Calculated properties

1. TiN(111), with a full layer of O in the places of the next N, and H on one O in three, carrying the product of O-H* + Mo(NMe2)4 → O-Mo(NMe2)3* + HNMe2, reaction Mo(NMe2)3* + H2 → MoH(NMe2)2* + HNMe2, 0.93 nm² periodic slab model: optB88-vdW//r2SCAN+rVV10 (remark: not checked against measurements; the gaseous product is hardly bound there; the precursor's own reaction is doubtful) E(adsorbed products) − E(separated reactants) 0.82 eV
2. silicon (100)-(2×1) surface in which every dimer carries one NH<sub>2</sub> group and one hydrogen atom (NH<sub>2</sub> always on the same side of the row), reaction N-H* + MoCl5 → N-MoCl4* + HCl, 1.18 nm² periodic slab model: r2SCAN+rVV10 (remark: not checked against measurements; other bonds change too) ΔE, separated reactants → separated products -0.58 eV
3. bare copper(111), reaction C12H28NSi* → CH2* + C11H26NSi* at a full inhibitor layer of (dimethylamino)dimethyl(octyl)silane (bound by SiMe2(nOct)(NMe2) → SiC12H28N* + ½ H2; 1.3 per nm²), 1.48 nm² periodic slab model: optB88-vdW//r2SCAN+rVV10 (remark: r2SCAN+rVV10 missed its lab check on layers' densities and losses; counts from a higher form of the layer; the products may lie far above their lowest places) E<sub>rxn</sub>, adsorbed final state 1.60 eV
4. disordered RuO<sub>2</sub>/Ru(0001) with 3.8 OH nm⁻², a stand-in for ruthenium's native oxide, reaction MoO2Br2 → MoO2Br* + Br*, 1.57 nm² periodic slab model: r2SCAN+rVV10 (remark: not checked against measurements; one patch of a glass that a learned potential made) E(adsorbed products) − E(separated reactants) -1.37 eV
5. amorphous Al<sub>2</sub>O<sub>3</sub> surface with an OH density of 7.2 nm⁻² and chemisorbed O-Co(C<sub>5</sub>H<sub>5</sub>)* formed when cobaltocene reacts at O-H* and releases CpH, reaction Co(C5H5)* + H2 → CoH(C5H5)* + H* (with that H on an atom that held the fragment), 1.11 nm² periodic slab model: rev-vdW-DF2//r2SCAN+rVV10 (remark: not checked against measurements; its electronic state is in doubt; one patch of a glass that a learned potential made; the precursor's own reaction is doubtful; the product is barely a minimum; the reference surface isn't in its lowest form; the slab has a lower form) E(adsorbed products) − E(separated reactants) 0.23 eV
6. bare tungsten(110), reaction Mo(CO)6 → Mo(CO)5* + CO* at a full inhibitor layer of trimethoxy(phenyl)silane (bound by SiPh(OMe)3 → SiC9H13O3* + ½ H2; 1.3 per nm²), less one molecule per cell,, 1.48 nm² periodic slab model: r2SCAN+rVV10 (remark: not checked against measurements) E(adsorbed products) − E(separated reactants) -5.72 eV
7. amorphous HfO<sub>2</sub> with a surface F density of 6.7 nm⁻², reaction Mo(CO)6 → Mo(CO)5* + CO, 1.19 nm² periodic slab model: optB88-vdW//r2SCAN+rVV10 (remark: not checked against measurements; one patch of a glass that a learned potential made; the slab has a lower form) E(adsorbed products) − E(separated reactants) 0.04 eV, ΔE, separated reactants → separated products 0.49 eV, reaction energy between isolated reactants and isolated products, surface annealed 0.38 eV, ΔE<sub>des</sub> (gaseous product) 0.45 eV
8. amorphous SiO<sub>2</sub> surface with an OH density of 4.1 nm⁻², reaction O-H* + HfCl4 → O-HfCl3* + HCl at a full inhibitor layer of octylphosphonic acid (bound by OctPO3H2 + OH* → PC8H18O3* + H2O; 4.1 per nm²), less one molecule per cell,, 1.45 nm² periodic slab model: HSE06-D3(BJ)//r2SCAN+rVV10 (remark: not checked against measurements; one patch of a glass that a learned potential made; the reference layer relaxed to a lower form; the slab has a lower form) E(adsorbed products) − E(separated reactants) -1.25 eV, ΔE, separated reactants → separated products -1.22 eV
9. bare ruthenium(0001), reaction Ir(acac)3 → C15H20IrO6* + H* (by C-H scission; Ir(acac)3 = tris(acetylacetonato)iridium), 1.57 nm² periodic slab model: r2SCAN+rVV10 (remark: not checked against measurements) adsorbed-product state energy with respect to the isolated reactants (with annealing of the surface) -4.10 eV
10. OH-terminated amorphous TiO<sub>2</sub> (4.1 groups/nm²) with Mo(C<sub>6</sub>H<sub>6</sub>)* from Mo(C<sub>6</sub>H<sub>6</sub>)<sub>2</sub> adsorption (C<sub>6</sub>H<sub>6</sub> given off as the byproduct), reaction Mo(C6H6)* + H2 → Mo(H2)* + C6H6 (with the co-reactant's H-H bond parted), 1.46 nm² periodic slab model: optB88-vdW//r2SCAN+rVV10 (remark: not checked against measurements; one patch of a glass that a learned potential made; the precursor's own reaction is doubtful) ΔE, separated reactants → separated products 1.30 eV
11. Si<sub>0.5</sub>Ge<sub>0.5</sub>(100):OH,H with OH on Si and H on Ge in each dimer, alternating sides along the row, reaction Mo(CO)6 → Mo(CO)5* + CO, 1.22 nm² periodic slab model: ωB97M-V//r2SCAN+rVV10 (remark: not checked against measurements; one random arrangement of the alloy) E(adsorbed products) − E(separated reactants) 0.08 eV, ΔE, separated reactants → separated products 0.28 eV, ΔE<sub>des</sub> (gaseous product) 0.20 eV
12. amorphous MoO3 with 4.1 OH per nm² (a model of molybdenum's native oxide), carrying the product of Ru(chd)(CO)3 → Ru(chd)(CO)2* + CO, reaction Ru(chd)(CO)2* + H2 → RuH(chd)(CO)2* + H* (with that H on an atom that held the fragment), 1.46 nm² periodic slab model: r2SCAN+rVV10 (remark: not checked against measurements; one patch of a glass that a learned potential made; the precursor's own reaction is doubtful) E(adsorbed products) − E(separated reactants) -0.85 eV
13. bare cubic TaN(100), distorted, reaction Hf(NO3)4 → HfN4O12* (with its ring open), 1.54 nm² periodic slab model: RPBE//r2SCAN+rVV10 (remark: not checked against measurements; a structure isn't fully relaxed; its electronic state is in doubt; the ideal slab's distortion is peculiar to this cell) adsorbed-product state energy with respect to the isolated reactants (with annealing of the surface) -5.58 eV
14. NH<sub>2</sub>/NH-terminated amorphous Si<sub>3</sub>N<sub>4</sub> (4.3 NH<sub>2</sub>/nm², 4.3 NH/nm²), reaction N-H* + HfCp(NMe2)3 → N-Hf(C5H5)(NMe2)2* + HNMe2 (HfCp(NMe2)3 = (cyclopentadienyl)tris(dimethylamido)hafnium), 1.16 nm² periodic slab model: rev-vdW-DF2//r2SCAN+rVV10 (remark: not checked against measurements; its edge-sharing tetrahedra may be unusually reactive; one patch of a glass that a learned potential made; the slab has a lower form) E(adsorbed products) − E(separated reactants) -0.76 eV, ΔE, separated reactants → separated products -0.72 eV, ΔE<sub>des</sub> (gaseous product) 0.04 eV
15. bare platinum(111), reaction Hf(NMe2)4 → C8H23HfN4* + H* (by C-H scission; Hf(NMe2)4 = tetrakis(dimethylamido)hafnium) at a full inhibitor layer of pyridine (bound by pyridine → C5H4N* + ½ H2; 4.2 per nm²), 1.67 nm² periodic slab model: rev-vdW-DF2//r2SCAN+rVV10 (remark: not checked against measurements; a product has no bond to the surface, and might desorb; the inhibitors move aside, over an unknown barrier) E(adsorbed products) − E(separated reactants) 1.03 eV
16. amorphous WO<sub>3</sub> surface bearing 4.1 OH groups per square nanometer, a model of the native oxide on W metal, reaction O-H* + MoCl5 → O-MoCl4* + HCl at a full inhibitor layer of ethanol (bound by EtOH + OH* → C2H5O* + H2O; 3.4 per nm²), 1.46 nm² periodic slab model: HSE06-D3(BJ)//r2SCAN+rVV10 (remark: not checked against measurements; a surface atom is drawn up, over an unknown barrier; one patch of a glass that a learned potential made) ΔE, separated reactants → separated products -0.10 eV